Computed values

Within transition-state theory on RPBE//r2SCAN+rVV10, the etch step (*O)3Si(OH) + HF(g) → (*O)3SiF + H2O(g) (HF replacing OH) on OH-terminated a-SiO2, 4.1 OH/nm² (at one SiO₄ unit with initial-state Si–O distances of 1.60, 1.63, 1.64 and 1.64 Å, lateral cell area 1.45 nm²) (remark: r2SCAN+rVV10 missed its lab check on barriers; one patch of a glass that a learned potential made; one site of one small amorphous model; the surface is metastable, as it has a lower form) is found to have a log10 of the reaction rate per free site (s⁻¹) from the gas at 1 Torr and 25 °C of -15.1, a log10 of the reaction rate per free site (s⁻¹) from the gas at 1 Torr and 250 °C of -7.6, a log10 of the reaction rate per free site (s⁻¹) from the gas at 1 Torr and 600 °C of -3.6, a log10 of the surface reaction rate constant in s⁻¹ at 25 °C, from the adsorbed state of -8.9 and a log10 of the surface reaction rate constant in s⁻¹ at 250 °C, from the adsorbed state of 0.2. The etch step Cl2(g) → Cl (held as an anion, near the surface but with no covalent bond to it) + Cl (on the site's own Si and its neighbour Ge), with the surface's Si-Ge (the named bond) parted (the first reaction of Cl2 near the Si-Ge dimer bond of (*Ge)(*GeCl)(*Si)SiCl) on Si0.5Ge0.5(100)-(2×1), with one Cl on each dimer atom (1.22 nm² cell) was studied in transition-state theory on HSE06-D3(BJ)//r2SCAN+rVV10 (remark: r2SCAN+rVV10 missed its lab check on barriers; another bond may react more easily; one random arrangement of the alloy), where its log10 of the reaction rate per free site (s⁻¹) from the gas at 1 Torr and 25 °C equals -6.4, its log10 of the reaction rate per free site (s⁻¹) from the gas at 1 Torr and 250 °C equals -2.6, its log10 of the reaction rate per free site (s⁻¹) from the gas at 1 Torr and 600 °C equals -0.4, its log10 of the surface reaction rate constant in s⁻¹ at 25 °C, from the adsorbed state equals 0.3 and its log10 of the surface reaction rate constant in s⁻¹ at 250 °C, from the adsorbed state equals 5.2. The etch step (*Si)SiH2Cl + H2O(g) → *SiH + SiH2Cl(OH)(g) (H2O breaking the last Si-Si back bond) on H-terminated Si(111) with one H per top-layer Si atom (surface unit cell of 1.15 nm²) was studied in transition-state theory on ωB97M-V//r2SCAN+rVV10 (remark: r2SCAN+rVV10 missed its lab check on barriers), where its log10 of the reaction rate per free site (s⁻¹) from the gas at 1 Torr and 25 °C equals -18.6, its log10 of the reaction rate per free site (s⁻¹) from the gas at 1 Torr and 250 °C equals -9.6, its log10 of the reaction rate per free site (s⁻¹) from the gas at 1 Torr and 600 °C equals -4.8, its log10 of the surface reaction rate constant in s⁻¹ at 25 °C, from the adsorbed state equals -12.3 and its log10 of the surface reaction rate constant in s⁻¹ at 250 °C, from the adsorbed state equals -2.4. The reaction N-SiH3* + NH3 → N-SiH2(NH2)* + H2 (co-reactant's ligand exchange; following N-H* + SiH3(NiPr2) → N-SiH3* + HNiPr2; the grafted Si is bonded to one NH of the surface) on β-phase Si3N4(0001) with surface group densities of 6.0 nm⁻² (NH2) and 6.0 nm⁻² (NH) (surface cell area 1.50 nm²) was studied in transition-state theory on RPBE//r2SCAN+rVV10 (remark: r2SCAN+rVV10 missed its lab check on barriers), where its log10 of the reaction rate per free site in s⁻¹ from the gas at 1 Torr and 100 °C equals -21.4, its log10 of the reaction rate per free site in s⁻¹ from the gas at 1 Torr and 200 °C equals -16.8, its log10 of the reaction rate per free site in s⁻¹ from the gas at 1 Torr and 300 °C equals -13.8 and its log10 of the reaction rate per free site in s⁻¹ from the gas at 1 Torr and 400 °C equals -11.7. Within transition-state theory on rev-vdW-DF2//r2SCAN+rVV10, the reaction Ge2H6(g) + H* → GeH3* + GeH4(g) (exchange with a surface group; the molecule's Ge atom gives one of its own H atoms to the leaving group, and takes the surface's) at a surface Ge atom on Ge(110) surface covered with adsorbed hydrogen (surface cell area 1.36 nm²) (remark: not checked against measurements) is found to have a log10 of the reaction rate per free site in s⁻¹ from the gas at 1 Torr and 300 °C of -7.0, a log10 of the reaction rate per free site in s⁻¹ from the gas at 1 Torr and 400 °C of -5.4, a log10 of the reaction rate per free site in s⁻¹ from the gas at 1 Torr and 500 °C of -4.3, a log10 of the surface reaction rate constant in s⁻¹, starting from the adsorbed state, at 300 °C of 1.7, a log10 of the surface reaction rate constant in s⁻¹, starting from the adsorbed state, at 400 °C of 3.4 and a log10 of the surface reaction rate constant in s⁻¹, starting from the adsorbed state, at 500 °C of 4.7.